DFT results

* δ-Al$_3$Ni$_2$, Ga$_{Al}$ defect (6-fold site), substitution level 1/18: DFT (LDA) DOS within ~0.4 eV of E$_F$ 0.290 states/eV per atom
* tetragonal Ti$_2$TaNi$_2$Al$_{11}$ in P4mm, #99: DFT-PBEsol DOS within ~0.4 eV of E$_F$ 0.382 states/eV per atom
* YScB4 in Pmmm: DFT-PBEsol DOS within ~0.4 eV of E$_F$ 0.318 states/eV per atom, energy relative to the composition-weighted average of YB$_2$ and ScB$_2$ in their P6/mmm forms 28.85 meV per atom
* WMoAl10 in P312: PW91 DOS within ~0.4 eV of E$_F$ 0.185 states/eV per atom
* hcp indium metal, Mg$_{In}$ defect, substitution level 1/36: DFT-r2SCAN DOS within ~0.4 eV of E$_F$ 0.456 states/eV per atom
* rhombohedral Ti$_2$CN in R$\bar{3}$m, #166, O$_{C}$ defect, 14.3% O-doped: DFT-PBEsol DOS within ~0.4 eV of E$_F$ 0.323 states/eV per atom
* trigonal Nb$_4$RuAlC$_2$ in P$\bar{3}$m1, #164, B$_{C}$ defect (site 1 of 3), 8.33% B-doped: DFT-PBE DOS within ~0.4 eV of E$_F$ 0.504 states/eV per atom
* trigonal Cd$_3$SSe$_2$ in P$\bar{3}$m1, #164, In$_{Cd}$ defect (next to 6 Se), substitution level 1/12: DFT-PBEsol DOS within ~0.4 eV of E$_F$ 0.090 states/eV per atom
* monoclinic NiAgCu$_2$ in P2$_1$/m, #11: DFT (LDA) DOS within ~0.4 eV of E$_F$ 0.576 states/eV per atom
* BaHfAl4 in R3m, under +1% of biaxial strain in the (111) plane: DFT-PBE DOS within ~0.4 eV of E$_F$ 0.601 states/eV per atom
* Hf5NbCN5 in P3m1, Zr substituting for Hf (site 4 of 5), 1 in 15: r2SCAN+D3(BJ)-ATM DOS within ~0.4 eV of E$_F$ 0.288 states/eV per atom
* rhombohedral CoPt$_3$Pd$_8$Ni$_4$ in R3m, #160: DFT-PBEsol (remark: doubtful) DOS within ~0.4 eV of E$_F$ 1.372 states/eV per atom
* hexagonal ordered NbS$_{1.5}$Se$_{0.5}$ in P$\bar{6}$m2, #187, neutral V$_{S}$ defect (site 2 of 3), simulation box of 36 atoms: optB88-vdW (remark: doubtful) DOS within ~0.4 eV of E$_F$ 0.657 states/eV per atom
* trigonal ordered Sn$_{0.5}$Ge$_{0.5}$Se$_2$ in P$\bar{3}$m1, #164, neutral Se$_{Ge}$ defect, simulation box of 24 atoms: PBE+D3(BJ) DOS within ~0.4 eV of E$_F$ 0.191 states/eV per atom
* CoNiSi4 in R-3m: DFT-PBE DOS within ~0.4 eV of E$_F$ 0.177 states/eV per atom
* B2 AuZn in Pm$\bar{3}$m, #221: DFT-PBE DOS within ~0.4 eV of E$_F$ 0.240 states/eV per atom
* tetragonal MgLa$_2$Ni$_2$ in P4/mbm, #127: DFT-PBE DOS within ~0.4 eV of E$_F$ 0.768 states/eV per atom
* trigonal Hf$_3$SSe$_2$Te$_3$ in P3m1, #156: r2SCAN+D3(BJ) DOS within ~0.4 eV of E$_F$ 0.165 states/eV per atom
* monoclinic SnGe$_2$ in C2/m, #12: RPBE DOS within ~0.4 eV of E$_F$ 0.075 states/eV per atom
* orthorhombic BaCuO$_2$ (barium cuprate) in Cmcm, #63, N$_{O}$ defect (6-fold site), 25% N-doped: DFT-r2SCAN DOS within ~0.4 eV of E$_F$ 0.451 states/eV per atom
* β-Ti3Au in Pm-3n: rev-vdW-DF2 DOS within ~0.4 eV of E$_F$ 1.104 states/eV per atom
* tetragonal V$_2$AlO$_4$ in I4$_1$/amd, #141, Mo$_{V}$ defect, substitution level 1/8: DFT-PBE DOS within ~0.4 eV of E$_F$ 0.345 states/eV per atom, spin polarization around the Fermi energy 2.62 %, net spin magnetisation per cell 0.661 μB, maximum local spin moment 1.749 μB
* CaCuP in P63/mmc, Cd substituting for Cu, 25% Cd: DFT-PBE DOS within ~0.4 eV of E$_F$ 0.248 states/eV per atom
* rock-salt hafnium mononitride, S$_{N}$ defect, substitution level 1/27: DFT (LDA) DOS within ~0.4 eV of E$_F$ 0.288 states/eV per atom